Computed values

Y2ZnGa3 [P3m1, no. 156] / DFT-r2SCAN / volume per atom: 20 Å^3/atom
Fr2N2Br [C2/m, no. 12] / r2SCAN+rVV10 / 2p orbital population per N atom (occupied states): 3.4 / occupied N 2p band center relative to the Fermi level: -7.41 eV / 4p orbital population per Br atom (occupied states): 5.8 / occupied Br 4p band center relative to the Fermi level: -4.64 eV
Mg4PtSn3 [P4/mmm, no. 123] / DFT-r2SCAN / unscreened Drude plasma energy: 8.00 eV / smallest principal Drude plasma energy ħω_p: 5.30 eV / lowest bulk plasmon energy: 12.98 eV / −ε_1/ε_2 at 633 nm: 1.7 / solar absorptance of an opaque sample: 18 % / visible light transmittance of a 10 nm film: 24 %
Pa3WN7 [C2221] / DFT-r2SCAN / 2p orbital population per N atom (occupied states): 3.8 / centre of gravity of the occupied N 2p states with respect to the top of the valence band: -2.55 eV
La5Ir2Ag [I4/mcm, no. 140] / DFT-r2SCAN / net μ_spin (SOC): 0.73 μB per formula unit
NaLi2Sb [Fm-3m, no. 225] / DFT-r2SCAN / average net Bader charge per Na atom: 0.79 e / average net Bader charge per Li atom: 0.86 e / average net Bader charge per Sb atom: -2.51 e
Sc4Ga5Si2 [P2/m, no. 10] / DFT-r2SCAN / density of states at the Fermi level: 0.45 per eV per atom
ZrAuZn [P-6m2, no. 187] / DFT-r2SCAN / unscreened Drude plasma energy: 5.23 eV / smallest principal Drude plasma energy ħω_p: 3.69 eV / lowest bulk plasmon energy: 13.08 eV / −ε_1/ε_2 at 633 nm: 0.18 / solar absorptance of an opaque sample: 39 % / visible light transmittance of a 10 nm film: 23 %
Sr2NF [R3m] / DFT-r2SCAN / energy separation ΔE to the next valence band: 0.06 eV
Ac2AgSbO6 [C2/m] / r2SCAN + spin-orbit coupling / hole-band spin splitting: 0.00 meV / valence-band linear Rashba/Dresselhaus spin-splitting coefficient: 0.00 eV Å / spin-splitting energy ΔE (CB): 0.00 meV / k-linear conduction-band spin-splitting coefficient: 0.00 eV Å
BaLa2BeS5 [P2_1/c, no. 14] / DFT-r2SCAN / zz component of the Ba electric-field-gradient tensor in its principal axis system: 4.15 ×10²¹ V/m² / asymmetry parameter of the electric field gradient at Ba: 0.64 / absolute value of the nuclear quadrupole coupling constant of barium: 23.7 MHz / highest ν_NQR(Ba): 12.6 MHz / zz component of the Be electric-field-gradient tensor in its principal axis system: -0.119 ×10²¹ V/m² / asymmetry parameter of the electric field gradient at Be: 0.68
C9H10AgClN6O4 [P-1, no. 2] / r2SCAN+rVV10 shifted to the HSE06 gap / photon energy at which the direct absorption coefficient reaches 1 μm⁻¹: 3.49 eV / calculated absorption edge offset above E_g: 0.01 eV / photon energy at which the direct absorption coefficient reaches 10 μm⁻¹: 4.29 eV / α_dir(589 nm): 0.00 per μm / ideal solar cell efficiency η (thickness L = 0.5 μm, direct absorption): 0.6 %
Co8N [Fm-3m] / DFT-r2SCAN / bulk modulus: 221 GPa
Au5Ga2Al2 [P-1, no. 2] / DFT-r2SCAN / width of the energy range where the principal components of Re ε differ in sign: 0.00 eV / mean ε2 over 800–2500 nm (interband only, no Drude term): 52
Ra3SeS2 [P-3m1, no. 164] / r2SCAN+rVV10 / E_above_hull: 3 meV/atom / cohesive energy per atom: 4.59 eV atom⁻¹ / density: 6.16 g/cm^3 / ΔH_f (incl. SOC): -2.273 eV atom⁻¹
CsVMoO6 [P3, no. 143] / DFT-HSE06 / calculated energy gap: 4.3 eV
MoMnFe4 [F-43m] / DFT-r2SCAN / zz component of the Mo electric-field-gradient tensor in its principal axis system: 0.00 ×10²¹ V/m² / zz component of the Mn electric-field-gradient tensor in its principal axis system: 0.00 ×10²¹ V/m² / zz component of the Fe electric-field-gradient tensor in its principal axis system: -6.83 ×10²¹ V/m² / asymmetry parameter of the electric field gradient at Fe: 0.00
Pd9SnBi2 [P4/mmm, no. 123] / DFT-r2SCAN / unscreened Drude plasma energy: 3.64 eV / smallest principal Drude plasma energy ħω_p: 3.17 eV / lowest bulk plasmon energy: 20.52 eV / −ε_1/ε_2 at 633 nm: 0.25 / solar absorptance of an opaque sample: 38 % / visible light transmittance of a 10 nm film: 15 %
EuGa2 [P6/mmm] / r2SCAN+U / Curie–Weiss θ: 3.5 K
Nb2FeIr5 [Amm2] / DFT-r2SCAN / density of states at the Fermi level: 0.59 per eV per atom
C26H28O2S4 [P-1, no. 2] / r2SCAN+rVV10 shifted to the HSE06 gap / long-wavelength index of refraction: 2.54 / ε_inf: 6.45 / real part of the complex refractive index at 589 nm: 1.69 / optical anisotropy Δn in the long-wavelength limit: 1.859 / birefringence value (Δn) at λ = 589 nm: 1.272 / photon energy at which the direct absorption coefficient reaches 1 μm⁻¹: 0.91 eV
Cs2Tl3OsO6 [C2/m] / DFT-r2SCAN / average net Bader charge per Cs atom: 0.83 e / average net Bader charge per Tl atom: 0.73 e / average net Bader charge per Os atom: 2.64 e / average net Bader charge per O atom: -1.08 e
La2MnPd3Sb4 [P-4m2, no. 115] / DFT-r2SCAN / 5d orbital population per La atom (occupied states): 2.1 / occupied La 5d band center relative to the Fermi level: -2.66 eV / 4f orbital population per La atom (occupied states): 0.2 / occupied La 4f band center relative to the Fermi level: -1.75 eV / 3d orbital population per Mn atom (occupied states): 5.5 / occupied Mn 3d band center relative to the Fermi level: -3.41 eV
LaSc2Mg [Immm, no. 71] / DFT-r2SCAN / elastic modulus c44: 12.3 GPa / elastic modulus c55: 47.7 GPa / elastic modulus c66: 41.1 GPa